First-principles data

| Formula | Symmetry | Method | Result |
|---|---|---|---|
| AgF2 | Cmce | r2SCAN shifted to the HSE06 gap | n(0) 2.12; high-frequency dielectric constant 4.51; index of refraction n for 589 nm light 2.47; birefringence Δn at long wavelengths 0.691; birefringence at 589 nm 1.106; E_onset (direct absorption, α = 1/μm) 2.74 eV |
| CsBiPdF6 | Cm | r2SCAN shifted to the HSE06 gap | n(0) 1.61; high-frequency dielectric constant 2.59; index of refraction n for 589 nm light 1.63; birefringence Δn at long wavelengths 0.063; birefringence at 589 nm 0.069; Abbe coefficient 38 |
| SbO2F | Cc | r2SCAN shifted to the HSE06 gap | n(0) 1.85; high-frequency dielectric constant 3.41; index of refraction n for 589 nm light 1.89; birefringence Δn at long wavelengths 0.103; birefringence at 589 nm 0.113; Abbe coefficient 24 |
| CsLaNiBr6 | P312 | r2SCAN+U+rVV10 shifted to the HSE06 gap | n(0) 1.76; high-frequency dielectric constant 3.09; index of refraction n for 589 nm light 1.80; birefringence Δn at long wavelengths 0.032; birefringence at 589 nm 0.037; Abbe coefficient 26 |